First-principles data

Crystal & System & Theory & Magnitude of the largest host-atom displacement from all O in the simulation cell [angstrom] & Substrate deformation energy per supercell caused by all its O atoms [eV] \\
\hline
activated complex for oxygen diffusion into the (111) face of rhodium & the most weakly bound atom of an adsorbed layer of 5.3 O atoms/nm² (3 per cell), with the others left on the surface, between its most stable site up to 2.15 Å deep and that 2.15 to 4.3 Å deep & rev-vdW-DF2 & 0.27 & 2.34 \\